At the r2SCAN+SOC level, Rh2PdSb [I4/mmm, no. 139] shows a near-Fermi-level density of states (DOS, window half-width ≈ 0.4 eV) of 0.905 states/eV per atom.
At the PBEsol level, substitutional Zn on the Al site in Zr2AlSi2 [P-1, no. 2] (1 of 6 replaced) shows a near-Fermi-level density of states (DOS, window half-width ≈ 0.4 eV) of 0.407 states/eV per atom.
According to r2SCAN+rVV10, a neutral O vacancy (1-fold site) in C2BiO3 [C2/m] (36-atom cell) has a calculated largest energy gap near the Fermi level of 1.835 eV and a calculated energy separation between the highest filled and lowest empty states of 1.835 eV.
At the HSE06 level, the (11-20) SrIrZnSn surface [R3m, no. 160] (8.8 Å slab) (remark: doubtful) shows a calculated smallest direct gap of 0.248 eV.